{"compound": "interstitial C at the Σ5 (210)[001] symmetric tilt grain boundary in fcc Cu", "system": "one C atom per 0.14 nm² of boundary, pulled along its normal at 0 K with the lateral lattice held, 30-site bicrystal 3.6 Å across at its narrowest with boundaries 12 Å apart", "method": "r²SCAN", "mean lateral stress at the peak normal stress (tension positive) [GPa]": 14.6, "shear component of the traction on the boundary plane at the maximum normal stress [GPa]": 0.0}